Simulation summary

bare Ru(0001), reaction MoCl5 → MoCl4* + Cl* at a full inhibitor layer of ethanol (bound by EtOH → C2H5O* + ½ H2; 5.7 per nm²), less one molecule per cell,, 1.57 nm² cell | optB88-vdW//r2SCAN+rVV10 (remark: not checked against measurements; the inhibitors move aside, over an unknown barrier) | final-state energy with products adsorbed, relative to reactants at infinite separation: -3.72 eV
gas-phase dissociation Nb(O)Me⁻ → NbO + CH3⁻ | ωB97M-V//ωB97X-D3(BJ) (remark: not checked against measurements; a ground state's spin is unsure) | 0 K dissociation energy: 3.56 eV
bond scission of adsorbed AlHI that gives AlH* and I* on molybdenum (110) | harmonic transition-state theory on optB88-vdW//rev-vdW-DF2 (remark: the same calculation in rev-vdW-DF2 missed its lab check on barriers) | lg(k_rev/s⁻¹) at 300 °C, site-normalised, unit coverages: 9.1
Me-amd transfer from adsorbed Al(CH₃CH(CH₂)CH₃)2(Me-amd) to the Al/Ni-terminated NiAl(110) surface (leaving adsorbed Al(CH₃CH(CH₂)CH₃)2), Me-amd: N,N'-dimethylacetamidinate | harmonic transition-state theory on optB88-vdW//rev-vdW-DF2 (remark: the same calculation in rev-vdW-DF2 missed its lab check on barriers) | log10(k_1/s⁻¹), forward step, T = 200 °C: 10.5 | log10(k_1/s⁻¹), forward step, T = 300 °C: 10.9 | log10(k_1/s⁻¹), forward step, T = 400 °C: 11.2 | lg(k_rev/s⁻¹) at 300 °C, site-normalised, unit coverages: 8.2 | common logarithm of the reaction probability per molecule striking the surface from the gas at 300 °C: 0.0
cobalt disilicide [Fm-3m], Mn substitutional on Co (Mn(Co)) | PBEsol | m_loc(Mn defect), sign relative to the total moment of the cell: 1.17 μ_B
the reaction CCCCC* → CCCC* + C* on Al/Sc-terminated Al3Sc(111) | rev-vdW-DF2 | d_TS(C–C) of the breaking bond: 2.13 Å | modulus of the imaginary harmonic frequency of the transition structure on a rigid slab: 307 1/cm | net adsorbate charge at the transition state from Bader analysis: -4.77 e | ZPVE correction to the forward barrier height: -0.05 eV
transition state for diffusion of N into the Al-terminated θ-CuAl2(001) surface, the most weakly bound atom of an adsorbed layer of 9.6 N atoms/nm² (7 per cell), with the others left on the surface, between its most stable site up to 2.15 Å deep and that 2.15 to 4.3 Å deep | rev-vdW-DF2 (remark: the layer reconstructs the surface, and other reconstructions may be lower; a whole plane shifted sideways, so it may depend on the slab's size; the saddle leads to a state with another adatom moved) | magnitude of the largest host-atom displacement from all N in the simulation cell: 1.41 Å | N-induced host strain energy (supercell total for all N atoms): 3.84 eV
amorphous In-Ga-Zn oxide (In:Ga:Zn = 10:1:1), O atom (bonded to 3 In and 1 Zn; 3.47 Å from the defect) at an O vacancy (charge 0; the missing O was bonded to 3 In; nearest metals In at 1.8 Å, In at 1.8 Å, In at 3.0 Å, In at 3.2 Å and In at 3.5 Å) | LAK on r2SCAN geometries (remark: such values missed their lab check; a learned potential made the glass) | electric quadrupole coupling constant C_Q of the O-17 nucleus: 2.80 MHz
perovskite CaTiO₃ with 1 Sc and 1 Ta both substituting for Ti per 8 formula units, lowest arrangement found, stress-free, space group P1, pseudocubic axes a ≤ b ≤ c, single domain at 0 K and fixed strain | r2SCAN+rVV10 with PBEsol's Born charges and ε∞ (remark: this method missed its lab check; the cell is polar, so this may be a frozen ferroelectric's response; r2SCAN+rVV10 overestimates undoped CaTiO3's permittivity) | minimum eigenvalue of the total (electronic + ionic) dielectric tensor: 94.7 | second-largest principal static dielectric constant: 134 | largest principal component of the total (electronic + ionic) static dielectric tensor: 158
surface reaction CH₃C(CH₂)NH₂(ads) → CH₂C(CH₂)NH₂(ads) + H(ads) on the Mo/N-terminated (001) plane of β-Mo₂N | optB88-vdW//rev-vdW-DF2 (remark: the same calculation in rev-vdW-DF2 missed its lab check) | reaction barrier measured from the adsorbed reactant: 0.51 eV | E_TS relative to the gas-phase reactant: -1.64 eV
gas-phase dissociative electron attachment e⁻ + GeCp(OH) → GeCp + OH⁻ | r2SCAN-D4//ωB97X-D3(BJ) (remark: not checked against measurements) | E_th (thermochemical, 0 K): 2.64 eV
short-circuited Pt(001)/PbTiO₃(001)/Pt(001) capacitor with a tetragonal P4mm film, 25 cation planes thick, ending in PbO, fcc Pt strained to fit the film, abrupt single-domain model | r2SCAN+rVV10 (remark: not checked against measurements) | zero-field polarization P_z of the local structure in the middle of the film: 89.8 μC/cm² | electric displacement field at the center of the film: 89.4 μC/cm² | out-of-plane strain at the film center relative to bulk with the same in-plane lattice parameters: -0.2 % | bulk value of the average out-of-plane cation–anion polar shift: 0.41 Å
α-cristobalite SiO2(101) with 4.9 F per nm², etch step (*O)2SiF2 + HCl(g) → (*O)SiClF2 + *OH (HCl breaking the Si-O back bond; once the site has reacted with 1 HF), 1.63 nm² cell | transition-state theory on RPBE//r2SCAN+rVV10 (remark: r2SCAN+rVV10 missed its lab check on barriers) | log10(r/s⁻¹) for barrier crossing per vacant site from the gas at 1 Torr and 25 °C: -25.4 | log10(r/s⁻¹) for barrier crossing per vacant site from the gas at 1 Torr and 250 °C: -13.5 | log10(r/s⁻¹) for barrier crossing per vacant site from the gas at 1 Torr and 600 °C: -7.1
nitrogen substituting for oxygen in amorphous InGaZnO₄ with a low density of 5.53 g/cm³, at an O site originally bonded to Ga at 1.85 Å, Zn at 1.87 Å, Zn at 1.97 Å | r²SCAN (remark: a learned potential made the glass; not checked against measurements, and a related check on crystals missed; the RPA puts such levels lower in energy; one site in one model; in a larger cell the conduction band may take its electrons) | E_CBM - E(1+/1-): 0.26 eV
H-terminated 4H-SiC(0001) (one H per surface Si atom), reaction Si-H* + RuO4 → Si-(RuO4·H)*, 0.98 nm² cell | r2SCAN+rVV10 (remark: on the hexagonally stacked one of this polytype's two terraces) | H–O bond length of the newly formed bond in the product: 0.98 Å | O–Si bond length of the newly formed bond in the product: 1.65 Å
gas-phase ion-pair formation e⁻ + ReO(NMe2) → Re(NMe2)⁺ + O⁻ + e⁻ | r2SCAN-D4//ωB97X-D3(BJ) (remark: not checked against measurements; a ground state's spin is unsure) | E_th (thermochemical, 0 K): 12.34 eV
gas-phase dissociative ionization e⁻ + SiMe2(NC4H8) → SiMe(NC4H8)⁺ + CH3 + 2 e⁻, ligand: pyrrolidino | B2GP-PLYP-D3(BJ)//ωB97X-D3(BJ) (remark: not checked against measurements) | E_th (thermochemical, 0 K): 9.33 eV
hydrogen-terminated silicon (111) surface (one H per topmost atom) after replacing 2.6 hydrogen atoms per square nanometer with fluorine, recoil ejection of F from the surface, kick along the outward normal to the F atom, which has 1 F-Si bond to the surface and is outermost, 1.15 nm² cell at 0 K, one trajectory after a recoil of 6.659 eV | r2SCAN molecular dynamics | vertical rise Δz of F at 6.87 fs: 0.53 Å | vertical rise Δz of F at 15.18 fs: 1.06 Å | vertical rise Δz of F at 24.18 fs: 1.52 Å | vertical rise Δz of F at 36.18 fs: 2.00 Å | vertical rise Δz of F at 51.18 fs: 2.51 Å | vertical rise Δz of F at 67.68 fs: 3.00 Å
free-standing (001) slab of polar orthorhombic (Pca21) ZrO₂ with 12 cation layers, polar axis c, with 1 × (OH⁻ added on the positive face and H⁺ added on the negative face) per 27 Å² cell | r2SCAN+rVV10 (remark: not checked against measurements) | average Bader charge per cation in cation layer 1 from the P+ surface: 2.64 e | average Bader charge per cation in cation layer 2 from the P+ surface: 2.68 e | average Bader charge per cation in cation layer 3 from the P+ surface: 2.68 e | average Bader charge per cation in cation layer 4 from the P+ surface: 2.68 e | average Bader charge per cation in cation layer 5 from the P+ surface: 2.68 e | average Bader charge per cation in cation layer 6 from the P+ surface: 2.68 e
intralayer Co interstitial in free-standing monolayer 2H-WSe₂ | HSE06 (remark: the same atoms are lower as another defect; a hybrid suits the metal reservoir poorly; not checked against measurements) | neutral formation energy referenced to hcp Co: 3.27 eV
the Σ9 (221)[1-10] symmetric tilt grain boundary in rock-salt ZrN | PBEsol (remark: not checked against measurements) | grain boundary energy per unit area: 2.426 J m⁻²
gaseous GaH2I⁺, doublet, cation of: dihydridoiodogallium | ωB97X-D3(BJ) | harmonic frequency 1 of 6 (lowest to highest): 169 1/cm | harmonic frequency 2 of 6 (lowest to highest): 337 1/cm | harmonic frequency 3 of 6 (lowest to highest): 618 1/cm | harmonic frequency 4 of 6 (lowest to highest): 676 1/cm | harmonic frequency 5 of 6 (lowest to highest): 2122 1/cm | harmonic frequency 6 of 6 (lowest to highest): 2168 1/cm
2H-WS₂:Br (P63/mmc, [Br] = 5.7×10²⁰ cm⁻³, 1.56% of S sites), bulk layered crystal, periodic array of neutral dopants, at the undoped r2SCAN+rVV10 lattice | r2SCAN+rVV10 (remark: not checked against measurements; rough, as the carriers share unlike valleys) | average linear lattice strain if the cell were allowed to relax: 0.060 % | lattice strain Δc/c₀ at zero stress: 0.145 % | basal-plane strain upon cell relaxation: 0.017 % | doping-induced linear strain coefficient β (ε = βN): 1.04 Å3 | calculated E_g(strained) − E_g(unstrained) for the dopant-induced lattice strain alone: 0.007 eV
copper [Fm-3m], random distribution of interstitial oxygen, 12.0 per 100 lattice sites | PBEsol | density of states at the Fermi level: 0.29 states/(eV atom)